Calculated properties

A Si atom (bonded to 3 O at 1.62 to 1.63 Å and 1 Si at 2.37 Å; 1.2 Å from the defect's centre; 5.2 Å into the amorphous SiO2 from the interface) at an O vacancy (charge 0; 5.7 Å into the amorphous SiO2 from the interface) in a stack of amorphous SiO2 on an amorphous InGaZnO4 substrate (structural model 2) was studied in r2SCAN ΔSCF on HSE06 geometries (remark: atoms' shifts narrowly missed their lab check; one small model of the interface; the frozen core made Si's shifts 12% too large in test molecules), where its EB(Si 2p, with defect) − EB(Si 2p, same atom without defect) equals -0.71 eV. A Si atom (bonded to 1 N at 1.80 Å and 3 Si at 2.29 to 2.45 Å; 1.0 Å from the defect's centre; 1.3 Å into the amorphous Si4O5N2 from the interface) at an N vacancy (charge -1; 1.6 Å into the amorphous Si4O5N2 from the interface) in a stack of Si4O5N2 on Si(001) was studied in r2SCAN ΔSCF on HSE06 geometries (remark: atoms' shifts narrowly missed their lab check; one small model of the interface; the frozen core made Si's shifts 12% too large in test molecules; not converged with the cell's size), where its EB(Si 2p, with defect) − EB(Si 2p, same atom without defect) equals -2.16 eV. A Si atom (bonded to 1 H at 1.79 Å and 4 C at 1.89 to 1.93 Å; bonded to the added H; 6.4 Å into the 4H-SiC from the interface at the C face (000-1) of 4H-SiC) at interstitial H (charge -1; 7.0 Å into the 4H-SiC from the interface at the C face (000-1) of 4H-SiC) in a stack of polar-face SiO2/4H-SiC interface model 3 was studied in PBEsol ΔSCF on HSE06 geometries (remark: atoms' shifts narrowly missed their lab check; one small model of the interface; the frozen core made Si's shifts 12% too large in test molecules), where its EB(Si 2p) − ⟨EB⟩(Si 2p inside defect-free 4H-SiC) equals -0.53 eV, its Si 2p core-level shift in the initial-state approximation, relative to the average for atoms inside the 4H-SiC in the absence of the defect equals -0.47 eV and its core-hole screening component of the silicon 2p XPS shift from the mean peak position inside the 4H-SiC without the defect equals -0.06 eV. Within HSE06 ΔSCF on r2SCAN geometries, a F–Si defect pair (F(C)–Si(C)) in 4H-SiC (space group P6_3mc) (4H polytype, charge +3, on the C site with 4 Si at 1.89 Å, atom: Si with 4 Si at 2.13 to 2.20 Å, part of the defect) (remark: such values missed their lab check; the frozen core may make Si's shifts 10 to 20% too large) is found to have a Si 2p core-level binding energy shift relative to the average over Si sites in the perfect crystal of -1.63 eV. Within PBEsol ΔSCF on HSE06 geometries, a Si atom (bonded to 1 O at 1.62 Å, 1 N at 1.75 Å and 2 Si at 2.30 to 2.39 Å; 1.8 Å from the defect's centre; 0.8 Å into the Si0.75Ge0.25 from the interface) at an N dangling bond (backed by two Si) (charge 0; spin moment 1 μB; 0.2 Å into the Si0.75Ge0.25 from the interface) in a stack of nitrided SiO2 on Si0.75Ge0.25(110) strained to Si (remark: atoms' shifts narrowly missed their lab check; one small model of the interface; the mean of any spin-split line; the defect has rebonded away from its first site; the frozen core made Si's shifts 12% too large in test molecules) is found to have a Si 2p CLS vs. the mean BE in the defect-free Si0.75Ge0.25 interior of 1.19 eV. Within HSE06 ΔSCF on r2SCAN geometries, a Si–H defect pair (Si(B)–H(i)) in cubic BAs (space group F-43m) (charge 0, atom: Si with 1 H at 1.52 Å and 4 As at 2.27 to 2.43 Å, part of the defect) (remark: such values missed their lab check; one k-point can split like atoms by about 0.3 eV; the frozen core may make Si's shifts 10 to 20% too large) is found to have a Si 2p binding energy minus that of silicon substituting for boron in charge state +1 of -1.04 eV. Within PBEsol ΔSCF on r2SCAN geometries, a Si atom (bonded to 3 O at 1.63 to 1.68 Å and 1 N at 1.65 Å; bonded to the added N; 4.6 Å into the amorphous SiO2 from the electrode's outer plane) at N on O's site (4.4 Å into the amorphous SiO2 from the electrode's outer plane) in a stack of amorphous SiO2 between Ru(0001) electrodes with 1.1 more O per nm² (remark: atoms' shifts narrowly missed their lab check; one small model of the interface; the shift's zero is unsure by a few tenths of an eV; the frozen core made Si's shifts 12% too large in test molecules) is found to have a ΔBE(Si 2p) vs. the defect-free a-SiO2 average at 3–5.5 Å from the metal of -2.57 eV, a frozen-orbital (initial-state) contribution to the Si 2p BE shift relative to the mean line of defect-free amorphous SiO2 at 3–5.5 Å from the metal of -1.63 eV and a Si 2p final-state shift relative to the mean line of defect-free amorphous SiO2 between 3 and 5.5 Å from the metal of -0.94 eV. Within PBEsol ΔSCF on HSE06 geometries, a Si atom (bonded to 1 F at 1.60 Å and 3 Si at 2.34 to 2.36 Å; bonded to the added F; 0.8 Å into the Si from the interface) at a Si dangling bond (backed by three Si, a centre of the Pb family) with added F (charge 0; 0.1 Å into the Si from the interface) in a stack of SiO2 film on the Si(110) substrate (remark: atoms' shifts narrowly missed their lab check; one small model of the interface; the frozen core made Si's shifts 12% too large in test molecules) is found to have a Si 2p core-level shift relative to the mean binding energy inside defect-free Si of 0.75 eV, an initial-state term of the Si 2p XPS chemical shift, measured from the mean peak position within the Si layer of the defect-free model of 0.32 eV and a contribution of final-state effects to ΔEB(Si 2p), measured from the mean EB inside the Si without the defect of 0.43 eV.